Relaxed structures from a DFT study of an N vacancy near the interface of amorphous Al2O3 on amorphous Si3N4

They can include metastable forms and reference structures, such as a clean host or a free molecule. Learned potentials proposed many of the starting structures, and made any amorphous part.

A periodic cell (Al104N143O156Si108, charge -1), relaxed in HSE06:
511
Lattice="11 11 0 -11 11 0 0 0 22.616" pbc="T T T"
Si 0.87 17.193 0.142
O 0.152 4.698 0.243
Si 0.872 6.179 0.161
Si -5.058 12.034 0.154
Si 5.827 12.133 0.226
N -4.398 13.681 0.209
N 6.589 13.676 0.208
O 0.109 15.734 0.222
N 4.532 4.856 0.268
N 4.521 15.845 0.265
N -0.237 1.913 0.42
N 0.076 10.227 0.425
N -0.292 12.918 0.391
N 0.139 21.227 0.448
O -0.013 7.509 0.487
O 0.005 18.519 0.502
Si -0.915 8.876 0.705
Al -8.977 9.882 0.745
Al 1.966 9.88 0.748
Si -4.996 15.196 0.74
Si -0.861 19.89 0.718
N 2.35 3.169 0.794
N 2.275 14.216 0.774
Si 5.987 15.191 0.755
Al -2.167 2.359 0.966
Al -2.237 13.394 0.978
O 8.595 11.565 1.096
Si -7.733 12.672 1.074
Si 3.15 12.728 1.066
N 2.201 6.008 1.193
O -2.556 11.673 1.215
N 2.195 17.031 1.17
Si 3.168 4.588 1.282
N -8.992 11.596 1.318
N 1.937 11.604 1.309
Si 3.143 15.611 1.272
Si 3.298 7.299 1.423
N 6.898 9.121 1.396
N -4.324 9.308 1.385
Si 3.301 18.316 1.418
Si 0.346 0.647 1.518
Si 0.266 11.65 1.499
N -2.228 6.024 1.659
N -2.232 17.059 1.661
N 6.064 11.567 1.804
Si -3.96 11.003 1.948
N -8.521 8.678 2.027
N 2.469 8.668 2.018
Si 7.498 10.7 1.984
N -4.576 4.653 2.335
N -1.526 8.958 2.254
N -4.561 15.666 2.327
N -1.506 20.005 2.262
N -6.319 6.995 2.39
N 4.679 6.983 2.413
Si 5.843 8.335 2.537
Si -5.19 8.381 2.546
N 4.023 12.863 2.539
Si -2.344 7.477 2.619
N -6.819 12.761 2.554
Si -2.358 18.506 2.621
N -2.168 3.156 2.678
Si -2.863 4.732 2.661
N -2.162 14.2 2.696
Si -2.853 15.767 2.667
N 3.716 4.414 2.958
Si 4.88 11.393 3.039
N 3.673 15.477 2.961
N -0.096 0.341 3.142
N 4.813 9.58 3.122
Si -5.863 11.329 3.119
N -0.106 11.314 3.124
Si 5.105 5.431 3.167
N -6.222 9.563 3.238
Si 5.093 16.462 3.16
N -3.924 7.489 3.296
N 7.083 7.476 3.357
Si -7.875 9.322 3.489
Si 3.168 9.286 3.454
Si -1.41 10.172 3.542
Si 9.691 10.146 3.586
N 8.081 10.786 3.635
N -2.953 10.862 3.642
Si -7.572 13.852 3.707
Si 3.353 13.932 3.706
N -8.269 10.942 3.929
N 2.827 10.948 3.882
N 1.708 2.508 3.959
Si 1.301 11.83 4.031
N 1.669 13.502 3.968
N -1.502 18.229 4.035
N 0.354 4.942 4.136
N -1.571 7.181 4.064
Si -9.714 11.856 4.091
N 0.353 15.931 4.133
Si -2.142 3.102 4.433
N -2.584 4.954 4.446
Si -2.157 14.124 4.449
N 5.602 11.722 4.541
N -2.581 15.999 4.453
Si -0.874 5.807 4.71
Si -3.76 6.465 4.682
N -5.389 11.701 4.682
Si -0.854 16.833 4.689
Si -3.775 17.431 4.719
N -5.303 5.664 4.778
N -5.308 16.628 4.794
Si 0.722 3.575 4.961
Si -3.762 11.448 5.01
Si 7.206 11.442 4.972
Si 0.696 14.568 4.975
N 2.743 8.802 5.112
N -1.005 9.513 5.13
N -8.319 8.817 5.154
N -0.974 20.523 5.166
N -3.338 13.234 5.318
N 7.68 13.191 5.29
N 4.014 13.798 5.335
N -6.976 13.778 5.365
N -0.759 2.791 5.48
N -0.78 13.807 5.505
Si -1.685 7.989 5.579
Si -8.341 10.521 5.613
Si 2.699 10.502 5.578
Si -1.666 18.983 5.574
N 1.142 11.237 5.662
N -9.884 11.309 5.739
Si 4.881 12.398 5.888
N -3.386 7.502 5.982
Si -6.129 12.387 5.974
N -3.364 18.479 5.995
N -0.762 6.697 6.218
N -0.747 17.697 6.211
N 7.193 10.312 6.341
Si -0.152 10.412 6.326
Si 5.19 5.523 6.422
N -3.796 10.324 6.388
Si 5.192 16.545 6.404
Si -0.147 21.433 6.375
N 1.487 3.731 6.511
Si 2.944 7.837 6.475
N 1.49 14.731 6.509
Si 2.928 18.852 6.501
N 3.797 11.29 6.606
Si 3.154 3.439 6.692
N -6.392 7.248 6.721
N 4.619 7.235 6.713
N -7.235 11.284 6.657
Si 3.16 14.449 6.682
Si -3.834 13.918 6.83
Si 7.174 13.913 6.8
N 3.78 15.963 7.042
N 3.775 4.953 7.052
Si -3.82 8.686 7.09
Si 7.182 8.671 7.081
N -1.265 11.508 7.056
N 9.714 11.517 7.066
Si -0.966 2.176 7.161
N 1.84 6.737 7.23
N 6.04 12.648 7.174
N -4.966 12.665 7.238
Si -0.978 13.174 7.173
N 6.273 15.391 7.249
N -4.726 15.396 7.281
N 1.834 17.739 7.256
Si 8.342 10.702 7.55
Si 0.16 6.515 7.572
N 0.439 9.423 7.603
Si -2.634 10.697 7.574
Si 0.154 17.513 7.58
N 0.438 20.432 7.634
N -2.222 8.997 7.698
N 8.772 9.013 7.684
N -2.38 2.898 7.81
N 3.187 8.985 7.83
N -2.388 13.883 7.842
N -7.819 8.979 7.872
Si 0.87 3.929 8.132
N -7.533 13.53 8.136
N 3.49 13.53 8.113
Si 0.874 14.928 8.131
Si 2.928 5.841 8.238
Si -6.448 7.999 8.246
Si 4.553 8 8.232
Si -7.496 11.837 8.248
Si 3.516 11.837 8.205
Si 2.933 16.838 8.242
N 0.245 2.387 8.476
N -0.315 5.078 8.467
N 0.247 13.387 8.473
N -0.308 16.076 8.476
N -4.823 8.43 8.564
N 6.178 8.427 8.554
Si -0.834 8.862 8.618
Si -9.185 9.652 8.649
Si 1.819 9.654 8.612
Si -0.85 19.868 8.626
N 2.036 11.324 8.805
Si 6.251 12.127 8.815
N -8.969 11.319 8.857
Si -4.739 12.128 8.858
N -0.31 7.371 8.98
Si -4.969 15.072 9.049
Si 6.033 15.077 9.018
N -0.352 18.368 8.978
N 2.136 4.609 9.073
N -3.386 11.06 9.076
N 7.593 11.053 9.054
N 2.147 15.597 9.069
N 3.819 6.887 9.384
N -6.24 11.494 9.392
N 4.758 11.491 9.365
N 3.824 17.877 9.395
Si -2.713 3.258 9.469
Si -2.715 14.254 9.495
Si 3.246 3.439 9.598
N -3.502 4.824 9.575
N -4.302 13.565 9.614
N 6.698 13.564 9.556
Si 3.263 14.428 9.582
N -3.5 15.824 9.593
Si 1.17 1.547 9.691
Si 1.183 12.541 9.669
Si -0.414 6.031 9.951
N -1.074 9.797 9.974
N -6.346 15.315 10.01
N 4.666 15.309 9.998
Si -0.418 17.032 9.957
N -1.09 20.803 9.979
Si -4.808 8.447 10.295
Si 6.192 8.445 10.289
N 1.611 9.158 10.252
N 1.594 20.141 10.28
Si -2.605 10.331 10.441
Si 8.376 10.339 10.434
N 2.32 2.465 10.641
N 2.343 13.446 10.62
Al -7.933 8.12 10.697
Al 3.071 8.129 10.687
N -1.66 3.079 10.815
O -4.701 6.755 10.848
O 6.296 6.758 10.848
N 4.702 9.113 10.839
N -1.649 14.081 10.828
Si -3.337 5.746 10.899
O -1.784 6.18 10.923
N -6.299 9.106 10.856
Si 0.312 10.058 10.948
Si 4.584 10.857 10.933
Si -3.337 16.748 10.913
O -1.78 17.17 10.944
N 0.263 0.844 10.986
Al 4.562 5.82 11.035
Si -6.424 10.85 10.951
N 0.279 11.845 10.971
Al 4.564 16.813 11.027
Si 0.294 21.054 10.962
O 0.712 5.911 11.073
O 0.72 16.923 11.07
N -3.517 9.049 11.198
N 7.475 9.053 11.199
Si -1.17 1.609 11.565
Si -1.152 12.608 11.566
N -2.331 11.434 11.678
N 8.643 11.444 11.669
O 3.432 6.915 11.94
O -7.748 11.118 11.926
O 3.262 11.109 11.927
O 3.434 17.902 11.945
N -5.317 11.428 12.122
N 5.678 11.439 12.116
Al -8.348 12.766 12.314
Al 2.657 12.764 12.3
Al -1.767 4.017 12.412
O -3.334 4.981 12.436
O 0.015 9.599 12.424
Al -1.765 15.023 12.42
O -3.338 15.985 12.45
O -0.019 20.593 12.433
O 4.958 5.192 12.808
Al 0.942 5.803 12.77
O 4.965 16.183 12.804
Al 0.948 16.808 12.769
Al -3.639 11.306 12.883
Al 7.351 11.311 12.889
Al -3.682 8.457 12.969
Al 7.304 8.471 12.977
O -7.005 13.775 13.087
O 3.993 13.773 13.079
O -1.191 2.335 13.179
O -1.171 13.335 13.181
O -0.432 4.711 13.262
O 1.994 15.447 13.348
O -0.426 15.715 13.262
O 1.991 4.449 13.357
Al -6.232 10.224 13.394
Al 4.734 10.243 13.377
Al -5.653 12.749 13.427
Al 5.346 12.755 13.43
Al -6.685 7.245 13.469
O -4.821 7.239 13.479
O 6.167 7.25 13.481
Al 4.303 7.254 13.471
O 1.432 1.711 13.715
O 1.131 7.194 13.713
Al -1.05 9.721 13.706
O 1.441 12.706 13.699
O 1.134 18.196 13.718
Al -1.064 20.727 13.727
Al -4.501 5.49 13.817
O -2.103 8.26 13.789
Al -4.508 16.503 13.823
O -2.123 19.275 13.812
Al 0.632 3.367 13.917
Al 3.684 4.412 13.942
O -7.051 8.851 13.915
O 3.934 8.863 13.906
O -4.365 9.844 13.879
O 6.619 9.858 13.888
O -3.916 12.773 13.918
O 7.078 12.778 13.925
Al 0.635 14.362 13.907
Al 3.686 15.409 13.938
O -2.243 10.905 14.242
O 8.744 10.913 14.252
O -6.531 11.579 14.462
O 4.478 11.586 14.474
O 3.815 6.176 14.784
Al -2.185 12.712 14.827
Al 8.8 12.713 14.84
O 3.82 17.168 14.779
O 0.284 9.855 14.887
O 0.281 20.867 14.895
Al 0.887 8.191 15.03
Al 1.012 11.527 15.033
Al 0.888 19.203 15.029
O -3.122 5.961 15.078
Al -9.998 11.539 15.056
O 5.966 15.282 15.15
O -3.132 16.979 15.085
O -5.037 15.293 15.15
Al -2.167 7.411 15.385
Al -2.179 18.427 15.41
O -2.247 3.416 15.496
Al -3.505 10.265 15.539
O -2.247 14.425 15.474
Al 7.472 10.267 15.555
O -0.498 1.26 15.712
O 0.562 3.563 15.691
O 3.394 3.695 15.663
O -0.479 12.259 15.684
O 0.568 14.567 15.68
O 3.399 14.686 15.658
O -0.466 7.383 15.963
O -0.469 18.405 15.966
O -8.657 11.13 16.11
O 2.345 11.118 16.096
Al -3.525 4.567 16.185
Al 3.101 6.762 16.25
O 2.205 8.281 16.2
Al -6.729 11.259 16.183
Al 4.263 11.257 16.194
Al -3.523 15.577 16.183
Al 3.105 17.764 16.239
O 2.206 19.284 16.199
O -2.879 8.765 16.302
O 8.107 8.777 16.336
O -4.955 10.707 16.382
O 6.031 10.695 16.43
O -2.812 11.872 16.412
O 8.166 11.864 16.43
Al -6.04 14.472 16.501
Al 4.96 14.465 16.506
O 1.75 5.685 16.597
Al -0.924 14.58 16.627
O 1.754 16.686 16.584
Al -0.923 3.555 16.653
Al 1.979 3.935 16.694
Al 1.983 14.935 16.686
O -6.107 12.768 16.855
O 4.882 12.762 16.879
Al 0.163 6.284 17.204
Al -4.373 12.305 17.248
Al 0.17 17.291 17.187
O -1.204 5.164 17.344
Al -8.649 9.722 17.269
Al 2.334 9.721 17.27
Al -1.05 11.809 17.333
Al 6.615 12.3 17.289
O -4.172 14.197 17.342
O -1.213 16.189 17.311
Al 9.915 11.802 17.36
O 6.814 14.189 17.354
O -4.2 5.665 17.552
O -6.989 10.108 17.567
O 3.986 10.117 17.592
O -4.206 16.676 17.558
O 4.157 17.815 17.644
O 4.149 6.817 17.658
O -1.373 13.49 17.945
O -1.411 2.477 17.971
O -1.383 10.175 17.985
O 9.571 10.188 18.063
O -6.444 15.149 18.096
O 4.548 15.156 18.094
Al -5.143 6.969 18.215
Al 5.847 6.97 18.234
Al -2.747 8.93 18.176
Al 8.207 8.961 18.226
O 1.503 3.413 18.31
O -4.622 8.599 18.26
O 6.359 8.608 18.302
O 0.517 11.795 18.341
O 1.51 14.423 18.307
O 0.485 0.807 18.353
O 1.354 9.252 18.608
Al -5.561 10.088 18.628
Al 5.411 10.097 18.647
O 1.358 20.276 18.607
Al -4.686 15.326 18.742
Al 6.308 15.334 18.748
O 0.823 6.42 18.817
O -1.998 7.4 18.774
O -4.28 11.38 18.776
O 6.701 11.379 18.839
O 0.827 17.444 18.797
O -2.029 18.444 18.817
Al 3.664 6.211 19.302
Al -0.02 10.267 19.255
Al 3.674 17.21 19.287
Al -0.007 21.295 19.29
Al 1.483 1.907 19.417
Al -1.806 5.746 19.373
Al 1.482 12.912 19.413
Al -1.828 16.78 19.395
Al -1.792 3.137 19.532
Al -1.781 14.164 19.495
O -3.082 4.453 19.597
O -3.081 15.472 19.588
O -7.731 12.78 19.684
O 3.268 12.792 19.695
Al -6.973 14.357 19.659
Al 4.016 14.368 19.654
O -0.656 15.489 19.748
O -0.651 4.447 19.78
O -5.613 6.147 19.817
O 5.376 6.155 19.833
Al 1.105 4.794 19.939
Al 1.27 7.804 19.872
O -2.911 9.434 19.944
Al 1.102 15.812 19.917
Al 1.284 18.821 19.858
O 2.952 4.779 19.978
O 3.083 7.705 20.008
O 2.946 15.79 19.977
O 3.095 18.704 19.991
O 8.006 9.446 20.072
O -6.491 10.144 20.133
O 4.503 10.159 20.167
Al -3.054 11.263 20.199
O -5.286 14.415 20.183
O 5.701 14.421 20.186
Al 7.898 11.281 20.306
O -2.858 13.08 20.32
O -0.145 8.765 20.394
O -1.178 11.258 20.4
O 8.109 13.074 20.369
O -0.131 19.781 20.397
O 9.793 11.259 20.461
Al -1.805 8.172 20.582
Al -1.784 19.193 20.604
O -9.602 11.51 20.683
O 1.413 11.534 20.702
O 1.07 3.127 20.924
O 1.027 14.143 20.905
Al -7.663 11.329 20.951
Al 3.311 11.341 20.967
O -1.924 6.439 21.072
O -1.922 17.464 21.089
O 1.138 6.296 21.168
Al -6.888 8.697 21.168
Al 4.089 8.701 21.186
Al -3.765 14.368 21.214
Al 7.215 14.395 21.225
O 1.131 17.315 21.151
O -5.07 8.1 21.453
O 5.905 8.104 21.468
O -4.199 11.017 21.571
Al -0.054 0.505 21.707
Al -0.067 11.513 21.68
O 6.743 11.054 21.793
Al -5.665 6.35 21.863
Al 5.329 6.344 21.864
O -8.138 9.745 21.862
O 2.847 9.754 21.886
O -4.167 5.262 22.212
Al 7.052 9.238 22.194
Al -3.989 9.293 22.234
O -4.164 16.297 22.22
O -2.216 3.728 22.285
O -2.191 8.769 22.266
O -2.218 14.751 22.269
O -2.129 19.794 22.281
N -6.758 12.156 22.371
N 4.178 12.188 22.406
Al -2.305 5.484 22.518
O -7.07 7.454 22.495
O 3.921 7.453 22.507
Al -2.309 16.501 22.525
Si 0.847 3.222 22.588
Si 0.774 14.245 22.564
